AgBiCuO4 (#2); PBEsol; ρ 8.569 g/cm³; mean nearest-neighbour distance 2.006 Å; cell length a 5.873 Å; lattice parameter b 5.877 Å; lattice parameter c 6.391 Å; Cu–neighbour distance averaged over the 4 closest atoms 1.895 Å
Ta2V4FeIr (Pm); PET-OMat-S (machine-learned potential); bulk modulus 221 GPa
Cd3MgS3Te (#8), Bi-on-Te substitution (Bi_Te) (next to 3 Cd and 1 Mg), 1 in every 4 substituted; r2SCAN; substitution energy 2.1 eV
Ga3B2NP4 (R3m), (11-20) surface, 5.2 Å film; HISS+SOC; CBM depth below vacuum 5.1 eV
MgSb4Sr4Zn (#8); HSE06; Sb–neighbour distance averaged over the 2 closest atoms 2.875 Å
AgAlZr (#157), neutral Zr-on-Al antisite (Zr_Al), 27-atom simulation cell; r2SCAN; mean outward relaxation of the nearest neighbours around the defect 0.051 Å; displacement d_max of the most displaced host atom 0.167 Å
La5YIn6 (Immm); PET-OMat-S (machine-learned potential); shear modulus (VRH average) 13.06 GPa; E_VRH 35.92 GPa; ν_H 0.376; longitudinal sound speed in the polycrystalline material 3.118 km/s; v_t (polycrystal) 1.392 km/s; Debye temperature (elastic) 150.1 K
RbNbS3 (Cmc21), (110) surface, 12.2 Å film; LDA; CBM depth below vacuum 4.5 eV